DFT results

Q: What does PBEsol+DMFT give for the lutetium copper sulfide Lu2Cu2S5 [P42/m, tetragonal] (constrained to the La2Cu2S5 lattice)?
A: The largest long-lived d-shell local moment in the paramagnetic state is 0.034 μ_B, the max. d-shell μ_inst is 0.465 μ_B and the quasi-particle mass in units of the bare band mass is 1.017.

Q: What does PBEsol+DMFT give for Ti6Fe2Co3Ir [I4mm]?
A: The largest long-lived d-shell local moment in the paramagnetic state is 0.644 μ_B, the max. d-shell μ_inst is 1.702 μ_B and the quasi-particle mass in units of the bare band mass is 1.641.